DFT results

We ran rev-vdW-DF2 on the band of the O-H stretch of hydrogen-bonded OH bonded to Si (the higher in wavenumber of 2 such; one mode per cell) at the reacting site after the step O-H* + Hf(OMe)4 → O-Hf(OMe)3* + MeOH on Q³ α-cristobalite SiO₂(101) surface (4.9 SiOH nm⁻²) (1.6 nm² cell) (remark: the product may have lower forms) and found that its average bond length for the stretching mode is 0.993 Å.

We ran r²SCAN on a Ga atom (bonded to 4 O at 1.81 to 1.89 Å) in Ga₂O₃ in the amorphous state (defect-free, quenched sample 1) (remark: such values missed their lab check; a learned potential made the glass) and found that its quadrupole interaction constant C_Q of the ⁷¹Ga nucleus is 19.4 MHz and its η (EFG) is 0.28.

We ran a collision-limit estimate on r2SCAN-D4//PBE0-D3(BJ) on the gas-phase reaction [CdCl2]2 → 2 CdCl2 (remark: not checked against measurements) and found that its log₁₀ of the upper-bound high-pressure-limit rate coefficient in s⁻¹ at 200 °C is 5.9, its log₁₀ of the upper-bound high-pressure-limit rate coefficient in s⁻¹ at 300 °C is 7.7 and its log₁₀ of the upper-bound high-pressure-limit rate coefficient in s⁻¹ at 400 °C is 9.0.

We ran r2SCAN + a Boltzmann size-effect model on B2 ScAl in Pm-3m ((111) top surface, current in that plane and perpendicular to [10-1], single crystal with fully diffuse surfaces) (remark: not checked against measurements; its bulk resistivity comes from a calculation that missed its lab check) and found that its film resistivity ρ at t = 5 nm, T = 295 K is 31.1 micro-ohm cm, its film resistivity ρ at t = 10 nm, T = 295 K is 23.2 micro-ohm cm and its film resistivity ρ at t = 20 nm, T = 295 K is 18.8 micro-ohm cm.

We ran HSE06 (partly with r2SCAN force constants) + T-matrix and Boltzmann transport on B on Mg's site in MgO in Fm-3m (charge -1, B relaxed off the site, no free-carrier scattering, 1e20 defects/cm³) (remark: the same calculation in r2SCAN missed its lab check on dopants that give free carriers) and found that its average mass-only phonon-defect scattering rate at 2 THz is 0.027 ns⁻¹, its average mass-only phonon-defect scattering rate at 3 THz is 0.14 ns⁻¹, its average mass-only phonon-defect scattering rate at 4 THz is 0.43 ns⁻¹, its average mass-only phonon-defect scattering rate at 6 THz is 2.2 ns⁻¹, its average mass-only phonon-defect scattering rate at 8 THz is 9.2 ns⁻¹ and its average mass-only phonon-defect scattering rate at 12 THz is 15 ns⁻¹.

When an O atom (bonded to 2 In and 2 Zn at 1.93 to 2.45 Å) in amorphous In-Ga-Zn oxide (In:Ga:Zn = 1:1:2) (defect-free, quenched sample 6) is calculated with r2SCAN with semicore states (remark: such values missed their lab check; a learned potential made the glass), the NQCC C_Q for ¹⁷O is -3.44 MHz.

We ran HSE06 ΔSCF on r2SCAN+rVV10 geometries on a surface Hf atom (bonded to 6 O, and to Co of the adsorbate; 1.6 Å below the adsorbate-free surface's top heavy atom) beside intact adsorbed CoCp(CO)2 on hydroxylated (1̄11) surface of monoclinic HfO₂ with 2.3 terminal and 2.3 bridging OH groups per nm² (coverage 0.76 per nm²) (remark: its lab check passed, but had no case like this; its calibration, in a metal, may not carry over; a bond of the surface opens; less sure, as electrons probably drifted into a level that the hole pulls down; less sure for a transition metal in a compound) and found that its EB(Hf 4f7/2) (adsorbate-free surface E_vac = 0, calibrated to one experimental line) is 21.40 eV.

We ran transition-state theory on optB88-vdW//r2SCAN+rVV10 on the reaction RuO4 → RuO3* + O* at a full inhibitor layer of ethanethiol (bound by EtSH → C2H5S* + ½ H2; 5.0 per nm²) on bare TiN(100) (1.78 nm² cell, gas at 10 Pa) (remark: not checked against measurements; from a constrained structure, not a true saddle; other bonds change too; the inhibitors move aside, over an unknown barrier; with estimated vibrations) and found that its log10(k_rev/s⁻¹) at 250 °C is 11.5 and its log10 of the reactive uptake coefficient at 250 °C is 0.0.